{"compound": "second transition state in the aqueous cleavage of the Si-As bond of SiF3-AsH2 (a cluster model of arsenic-doped silicon) by HF", "system": "3 further explicit waters, etchant at 1 mol/L, associative path; at this point: Si-O forms", "method": "ωB97M-V/SMD//B3LYP-D4", "Si-As Wiberg bond order (bond to the leaving group)": 0.84, "IAO charge on the central Si atom [e]": 1.76, "leaving As atom charge (IAO) [e]": -0.16, "WBI(Si–O, forming)": 0.09}